r²SCAN run on U2SbN2 (I4/mmm) finished: 5p-projected electron count per Sb site in the occupied bands = 3.4, band center ε_5p − EF of occupied Sb states = -2.11 eV, 2p-projected electron count per N site in the occupied bands = 3.6, band center ε_2p − EF of occupied N states = -4.03 eV
r²SCAN run on Pd9Si2 (Pnma) finished: 4d-projected electron count per Pd site in the occupied bands = 9.3, band center ε_4d − EF of occupied Pd states = -2.84 eV, 3p-projected electron count per Si site in the occupied bands = 2.6, band center ε_3p − EF of occupied Si states = -4.79 eV